According to ωB97M-V//ωB97X-D3(BJ), the product complex of the gas-phase ligand exchange Zn(C2H5)2 + AlH3 → ZnH(C2H5) + AlH2(C2H5) (singlet) (remark: not checked against measurements) has an enthalpy change from the free reactants at 298 K of -119.7 kJ/mol. According to r2SCAN-D4//ωB97X-D3(BJ), the pre-reaction complex of the gas-phase protolysis MoOF4 + N2H4 → MoO(NH2NH)F3 + HF (multiplicity = 1) (remark: not checked against measurements) has an enthalpy change from the free reactants at 298 K of -98.5 kJ/mol.